Simulation summary

alpha-WSi2, neutral tungsten on the silicon site, under -0.5% of biaxial strain in the (001) plane, 27-atom cell by PBEsol → mean outward shift of the defect site's first shell of neighbours 0.017 Å, largest shift of a host atom 0.040 Å
Cd1 S3 Zn2 (P3m1, no. 156), neutral missing zinc atom (site 1 of 4), 36-atom cell by PBE → mean outward shift of the defect site's first shell of neighbours -0.004 Å, largest shift of a host atom 0.213 Å
Hf2TiNbN4 (Pmmm), neutral Ti-on-Nb antisite, 32-atom cell by PBEsol → mean outward shift of the defect site's first shell of neighbours -0.050 Å, largest shift of a host atom 0.059 Å
ScGa2AlO6 (R3), neutral Sc vacancy, 40-atom cell by PBE → mean outward shift of the defect site's first shell of neighbours 0.129 Å, largest shift of a host atom 0.374 Å
Al1 N3 Sc2 (Immm, no. 71), neutral missing nitrogen atom (site 2 of 2), 30-atom cell by PBE → mean outward shift of the defect site's first shell of neighbours 0.072 Å, largest shift of a host atom 0.107 Å
WRuN (P4/nmm), neutral N vacancy, 24-atom cell by r²SCAN → mean outward shift of the defect site's first shell of neighbours -0.001 Å, largest shift of a host atom 0.097 Å
TiSnSe4 (P3m1), neutral Se vacancy (site 2 of 4), 24-atom cell by PBE+D3(BJ) → mean outward shift of the defect site's first shell of neighbours -0.024 Å, largest shift of a host atom 0.558 Å
O8 Ti2 V1 W1 (Cmm2, no. 35), neutral missing oxygen atom (site 1 of 4), 24-atom cell by PBE → mean outward shift of the defect site's first shell of neighbours 0.315 Å, largest shift of a host atom 0.395 Å
Al1 Nb1 O4 (I-4m2, no. 119), neutral niobium on the aluminum site, 30-atom cell by r²SCAN → mean outward shift of the defect site's first shell of neighbours 0.048 Å, largest shift of a host atom 0.113 Å
Al1 Ga3 In4 N8 (P-4, no. 81), neutral missing nitrogen atom (next to 1 Al, 2 Ga and 1 In), 32-atom cell by PBEsol → mean outward shift of the defect site's first shell of neighbours 0.022 Å, largest shift of a host atom 0.314 Å
Mg1 O2 Zn1 (P3m1, no. 156), neutral missing magnesium atom (site 1 of 3), 36-atom cell by PBEsol → mean outward shift of the defect site's first shell of neighbours 0.345 Å, largest shift of a host atom 0.570 Å
C1 N4 Zr5 (R-3m, no. 166), neutral missing nitrogen atom (site 2 of 2), 30-atom cell by PBEsol → mean outward shift of the defect site's first shell of neighbours 0.078 Å, largest shift of a host atom 0.086 Å
C3 Si5 (P-43m, no. 215), neutral missing carbon atom, 32-atom cell by r²SCAN → mean outward shift of the defect site's first shell of neighbours 0.055 Å, largest shift of a host atom 0.398 Å
Al1 As4 Ga3 (Pmm2, no. 25), neutral arsenic on the gallium site (site 1 of 2), 32-atom cell by PBEsol → mean outward shift of the defect site's first shell of neighbours 0.122 Å, largest shift of a host atom 0.138 Å
Mo1 S8 Ta1 W2 (P3m1, no. 156), neutral missing tungsten atom (site 2 of 2), 36-atom cell by PBE+D3(BJ) → mean outward shift of the defect site's first shell of neighbours 0.003 Å, largest shift of a host atom 0.313 Å
O6 Pb2 Sn1 Ti1 (P4mm, no. 99), neutral missing lead atom, 40-atom cell by PBEsol → mean outward shift of the defect site's first shell of neighbours 0.186 Å, largest shift of a host atom 0.518 Å